DFT results

Task: estimate the PET-OMAD-S (machine-learned potential) result for the CuZn3Ga(110) surface in Cmcm (8.1 Å film).
Answer: surface energy γ 1.03 J/m2

Task: estimate the HSE06 result for the Sc6CN2(100) surface in C2/m (20.6 Å film) (remark: doubtful: it includes the strain energy of another functional's geometry).
Answer: surface energy γ 1.26 J/m2

Q: What does HSE03 give for the TaW6(100) surface in I4/mmm (4.8 Å film) (remark: doubtful: it includes the strain energy of another functional's geometry)?
A: The surface energy γ is 4.35 J/m2.

Q: What does BEEF-vdW give for the Ti2Mo3(11-20) surface in R-3m (6.6 Å film) (remark: doubtful: it includes the strain energy of another functional's geometry)?
A: The surface energy γ is 2.49 J/m2.

Task: estimate the r2SCAN+D3(BJ)-ATM+SOC result for the Hf2NbCN2(110) surface in I4mm (4.5 Å film) (remark: doubtful: it includes the strain energy of another functional's geometry).
Answer: surface energy γ 1.88 J/m2

Q: What does r2SCAN give for the (010) surface of Y6C2NTe3 in C2/m (16.9 Å film)?
A: The surface energy γ is 1.21 J/m2.

Task: estimate the PET-MAD-S 1.6 (machine-learned potential) result for the TaAuAg(110) surface in P4/nmm (6.0 Å film).
Answer: surface energy γ 1.72 J/m2

Task: estimate the r2SCAN+rVV10 result for the Mn3Fe4(101) surface in I4/mmm (8.2 Å film) (remark: doubtful: it includes the strain energy of another functional's geometry).
Answer: surface energy γ 1.88 J/m2